Calculated properties

r²SCAN+rVV10 predicts that Bi2AlSe4Br in C2/m, monoclinic has a mean Bader basin volume (Bi) of 23.8 Å³, a mean Bader basin volume (Al) of 5.9 Å³, a mean Bader basin volume (Se) of 30.4 Å³ and a mean Bader basin volume (Br) of 33.3 Å³.

r²SCAN+rVV10 gives SrGa4Te7 in Pmn2_1, orthorhombic a distance to the next valence band of 0.00 eV.